Computed values

I-atom loss on electron ionization of gaseous CoI(CO)3 (products: Co(CO)3⁺ + I + 2 e⁻) | PBE0-D3(BJ)//ωB97X-D3(BJ) (remark: not checked against measurements; a ground state's spin is unsure) | thermochemical threshold Eth(0 K): 9.64 eV
the gas-phase dissociative ionization e⁻ + AsH(CF3) → As(CF3)⁺ (rearranged) + H + 2 e⁻ | r2SCAN-D4//ωB97X-D3(BJ) (remark: not checked against measurements) | thermochemical threshold Eth(0 K): 11.45 eV
gas-phase ion-pair formation e⁻ + i-C3F7OCH3 → (CF3)2CFOCH2⁺ + H⁻ + e⁻, parent molecule: heptafluoroisopropyl methyl ether | ωB97M-V//ωB97X-D3(BJ) (remark: not checked against measurements) | thermochemical threshold Eth(0 K): 11.37 eV
gas-phase dissociative ionization e⁻ + In(C5Me5)Me → In(C5Me5)⁺ + CH3 + 2 e⁻ | PBE0-D3(BJ)//ωB97X-D3(BJ) (remark: not checked against measurements) | thermochemical threshold Eth(0 K): 7.05 eV
the gas-phase dissociative electron attachment e⁻ + SnCl2(AsH3) → SnCl(AsH3)⁻ (as loosely held pieces) + Cl | PBE0-D3(BJ)//ωB97X-D3(BJ) (remark: not checked against measurements) | thermochemical threshold Eth(0 K): 2.72 eV
the gas-phase ion-pair formation e⁻ + HfCp → Hf⁺ + Cp⁻ + e⁻ | CCSD(T)//ωB97X-D3(BJ) (remark: not checked against measurements; spin-contaminated; an atom's spin-orbit lowering may be too small) | thermochemical threshold Eth(0 K): 8.99 eV
electron-induced loss of a singly charged hydrogen cation from gas-phase CH2FBr leaving neutral CHFBr and 2 free electrons | r2SCAN-D4//ωB97X-D3(BJ) | thermochemical threshold Eth(0 K): 17.59 eV
formation of the MoF2Cl2⁺/F⁻ ion pair in electron collisions with free MoF3Cl2 molecules | CCSD(T)//ωB97X-D3(BJ) (remark: not checked against measurements; some of this molecule's thresholds have a large triples correction) | thermochemical threshold Eth(0 K): 9.42 eV
the gas-phase dissociative ionization e⁻ + Pt(MeCp)Me3 → PtMe3 + MeCp⁺ + 2 e⁻ | PBE0-D3(BJ)//ωB97X-D3(BJ) (remark: not checked against measurements; a ground state's spin is unsure) | thermochemical threshold Eth(0 K): 11.05 eV
Cl-atom loss on electron ionization of gaseous SbCl2I (products: SbClI⁺ + Cl + 2 e⁻) | ωB97M-V//ωB97X-D3(BJ) (remark: not checked against measurements) | thermochemical threshold Eth(0 K): 11.35 eV
ion-pair production in the gas phase (e + Mo(CO)2(NO) → CO⁺ + Mo(CO)(NO)⁻ + e) | PBE0-D3(BJ)//ωB97X-D3(BJ) (remark: not checked against measurements) | thermochemical threshold Eth(0 K): 14.58 eV
gas-phase ion-pair formation e⁻ + HiPr-amd → CH3CHNC(CH3)NHCH(CH3)2⁺ + CH3⁻ + e⁻, parent molecule: N,N'-diisopropylacetamidine | PBE0-D3(BJ)//ωB97X-D3(BJ) (remark: not checked against measurements) | thermochemical threshold Eth(0 K): 8.34 eV